Calculated properties

* Sr₄Ca₃Au₂(010) (C2/m, no. 12), film 6.2 angstroms in thickness: PBEsol theoretical band gap 0.00 eV
* IrAl₂ (P6̄2m, no. 189): HISS theoretical band gap 0.00 eV
* TaPd(100) (P4/nmm, no. 129), film 8.2 angstroms in thickness: MS1 theoretical band gap 0.00 eV
* TeSe5 (C2), (100) surface, 5.3 Å film: HSE06@PBE theoretical band gap 0.86 eV
* ordered PdIn₀.₅Al₀.₅(110) (P4/mmm, no. 123), film 8.6 angstroms in thickness: HISS theoretical band gap 0.00 eV
* NiCu₂Sn₄ (R3̄m, no. 166): HSE12s theoretical band gap 0.00 eV
* ScAl2Si2 (P-3m1), (0001) surface, 6.2 Å film: HSE06 theoretical band gap 0.00 eV
* Cr₂Fe₅ (I4/mmm, no. 139): v2-sregTM theoretical band gap 0.00 eV
* B3AlNP3 (Amm2): GW (G0W0@HSE06) theoretical band gap 1.57 eV
* Zr4AgZn (P4/mmm), (110) surface, 6.9 Å film: HISS+SOC theoretical band gap 0.00 eV
* Ba₂NiF₆ (P3̄m1, no. 164): mBJ theoretical band gap 6.06 eV
* Sn₆AsTe₃S₂ (C2/m, no. 12): TM theoretical band gap 0.00 eV
* Ca₃CuN₂O(110) (P4/mmm, no. 123), film 7.4 angstroms in thickness: PBEsol theoretical band gap 0.00 eV
* KClF6 (R-3), (11-20) surface, 7.5 Å film: TASK theoretical band gap 3.71 eV
* La4SbSe2S (Imma): PBEsol theoretical band gap 0.00 eV
* BaCa₂Au₂(010) (Cmc2₁, no. 36), film 14.6 angstroms in thickness: HSE06 theoretical band gap 0.00 eV